When an Al dopant on a Zr site paired with the F interstitial (Al_Zr–F_i) in m-ZrO2 (charge -1, spin 1/2, about C1 symmetry, nucleus: O with 3 Zr at 2.06 to 2.15 Å, 2.49 Å from the atom with the most spin) is calculated with r2SCAN on HSE06 geometries (remark: this charge is never the stable one), the ¹⁷O NQCC is -0.89 MHz and the ∫(ρ↑ − ρ↓) dV over the atom's Voronoi cell is 0.041 electrons.